Relaxed structures from a DFT study of the gas-phase protolysis HfCl4 + CH3CH(CH3)OH → Hf(CH3CH(CH3)O)Cl3 + HCl

They can include metastable forms and fragments. Learned potentials proposed many of the starting structures.

A free molecule (3 C, 3 Cl, 7 H, 1 Hf and 1 O atoms, singlet), relaxed in ωB97X-D3(BJ):
15
pbc="F F F"
Hf 1.066 -2.132 -0.775
C -0.357 0.743 1.611
H 0.452 0.375 2.259
H -0.693 1.719 1.992
H -1.201 0.037 1.671
C 0.123 0.871 0.172
H 0.975 1.573 0.129
C -0.965 1.333 -0.786
H -0.579 1.39 -1.815
H -1.814 0.631 -0.769
H -1.332 2.33 -0.497
O 0.619 -0.389 -0.265
Cl 3.226 -2.125 -1.681
Cl -0.491 -2.855 -2.365
Cl 0.971 -3.499 1.122

The reactants' complex (3 C, 4 Cl, 8 H, 1 Hf and 1 O atoms, singlet), relaxed in ωB97X-D3(BJ):
17
pbc="F F F"
Hf 1.04 -2.258 0.755
Cl -1.269 -2.65 0.923
Cl 2.173 -2.522 -1.313
Cl 1.813 -4.24 1.722
Cl 1.818 -0.74 2.37
C -1.664 0.743 -0.875
H -2.364 1.52 -0.531
H -1.372 0.985 -1.911
H -2.185 -0.226 -0.868
C -0.448 0.701 0.033
H -0.749 0.417 1.052
C 0.357 1.988 0.069
H 1.231 1.877 0.727
H -0.266 2.811 0.448
H 0.702 2.263 -0.942
O 0.42 -0.396 -0.381
H 0.764 -0.274 -1.276
